{"compound": "gas-phase ligand exchange Ir(Me-amd)(CO)2 + Zn(C2H5)2 → Ir(C2H5)(CO)2 + Zn(Me-amd)(C2H5)", "system": "Me-amd: N,N'-dimethylacetamidinate", "method": "ωB97X-D3(BJ)", "Ir-C distance (new bond in the first product) [Å]": 2.08, "Ir-C Mayer bond order (new bond in the first product)": 0.79, "Hirshfeld charge on the Ir in the first product [e]": -0.02}